Compound & Symmetry & Method & Remark & Formation energy [eV per atom] & expt. \\
\hline
Ni$_{3}$Zn$_{3}$Ga & No. 166 & HSE & - & -0.27 & - \\
Si$_{2}$C$_{3}$ & No. 12 & MACE-MPA-0 (machine-learned potential) & doubtful: it relaxed to a cell whose proportions differ from the given one's by over 8% & 0.57 & - \\
Sc$_{2}$Co$_{3}$Al & No. 166 & AM05 & - & -0.42 & - \\
YNi2Zn3 & P6/mmm & r2SCAN+rVV10 & - & -0.41 & - \\
MgGa$_{2}$GeN$_{4}$ & No. 121 & LDA & - & -0.83 & - \\
Na$_{4}$LiI$_{5}$ & No. 71 & PET-OMat-S (machine-learned potential) & - & -1.35 & - \\
Bi$_{4}$Te$_{4}$I$_{3}$Cl & No. 8 & vdW-DF3-opt1 & doubtful: it includes the strain energy of another functional's geometry & -0.54 & - \\
Zn$_{8}$S$_{6}$SeTe & No. 160 & N12 & doubtful: it includes the strain energy of another functional's geometry & -0.67 & - \\
Ag$_{2}$TlPO$_{4}$ & No. 121 & AM05 & - & -1.22 & - \\
BaPtTe & I41md & HSE & - & -1.34 & - \\
BaCu$_{2}$P$_{4}$ & No. 139 & r²SCAN & - & -0.54 & - \\
Ba3Au2Cd2As4 & P-3m1 & MACE-MPA-0 (machine-learned potential) & - & -0.80 & - \\
TiAl$_{2}$Si$_{2}$ & No. 164 & r2SCAN-L & - & -0.08 & - \\
PdAg$_{2}$ & No. 164 & r²SCAN & - & -0.06 & - \\
Ca$_{2}$Pt$_{2}$CoNiP$_{4}$ & No. 21 & HSE & - & -0.88 & - \\
RhCu$_{7}$ & No. 225 & GGA-PBEsol & - & 0.01 & - \\
LaNiGe$_{2}$Sn & No. 107 & r2SCAN+rVV10 & - & -0.59 & - \\
AuCoS$_{2}$ & No. 166 & GGA-PBEsol & - & -0.43 & - \\
MoO3 & P4/ncc & r²SCAN & - & -2.05 & MoO3 (molybdite, Pnma): formation enthalpy = -745.2 kJ/mol (298 K) \\
BaSr$_{4}$ & No. 166 & LDA & - & 0.00 & - \\
Pb$_{5}$Ge$_{2}$Si$_{3}$ & No. 44 & GGA-PBEsol & - & 0.33 & - \\
Sr2PtAl & R3m & OFR2 & - & -0.67 & - \\
NaAgTe & No. 67 & GGA-PBEsol & - & -0.38 & - \\
IrAg$_{2}$CuAl$_{4}$ & No. 156 & OFR2 & doubtful: it includes the strain energy of another functional's geometry & -0.29 & - \\